Computed values

Task: estimate the r2SCAN, quasi-harmonic to first order result for X2-scandium oxyorthosilicate.
Answer: thermal expansion along c at 300 K by r2SCAN 3.5 10⁻⁶/K
When it is measured, the linear thermal expansion coefficient is 6.65 10⁻⁶/K (ceramic, 298 to 1723 K).